First-principles data

At the DFT (r2SCAN) level, TaNbC2 (space group R-3m) (remark: metallic, and in good metals electrons carry most of the heat) shows a Wiedemann–Franz estimate of κ_e at T = 300 K of 30 W/m·K, a ratio of bulk modulus to shear modulus of 1.45, a longitudinal sound velocity of 7.51 km s⁻¹, a transverse acoustic velocity of 4.50 km s⁻¹, an average elastic wave velocity v_m of 4.98 km s⁻¹, a θ_Debye of 663 K and a glass limit of κ_lat of 1.8 W/m·K.